Simulation summary

compound & space group & case & measured & functional & result \\
\hline
hexagonal GaTe & P63/mmc & - & a = 4.06, c = 16.96 Å (GaS type); GaTe (monoclinic, C2/m): density = 5.44 g/cm³ & PBE+D3(BJ) & lattice constant a 4.076 Å; lattice constant c 16.67 Å; density 5.463 g/cm³; mean distance to the nearest neighbour 2.559 Å \\
ordered W$_{0.5}$Mo$_{0.5}$S$_{1.75}$Te$_{0.25}$ & P3m1 & under biaxial strain of +0.75% in the (0001) plane & - & PBE+D3(BJ) & energy relative to the unstrained cell 1.586 meV/atom; mean in-plane stress, positive in tension 2.010 GPa \\